Formula	System	Theory	Remark	log10 of the site-normalised net rate (s⁻¹) at 150 °C, parallel reactions not considered	log10 of the site-normalised net rate (s⁻¹) at 250 °C, parallel reactions not considered	log10 of the site-normalised net rate (s⁻¹) at 350 °C, parallel reactions not considered
amorphous HfO2 with 6.7 OH per nm²	reaction O-H* + HfCp(NMe2)3 → O-Hf(C5H5)(NMe2)2* + HNMe2 (HfCp(NMe2)3 = (cyclopentadienyl)tris(dimethylamido)hafnium) at a full inhibitor layer of 1,2,4-triazole (bound by triazole + OH* → C2H2N3* + H2O; 4.2 per nm²), 1.19 nm² cell, gas at 10 Pa	transition-state theory on ωB97M-V//r2SCAN+rVV10	not checked against measurements; a surface atom is drawn up, over an unknown barrier; from a constrained structure, not a true saddle; one patch of a glass that a learned potential made; with estimated vibrations	-25.3	-21.9	-19.5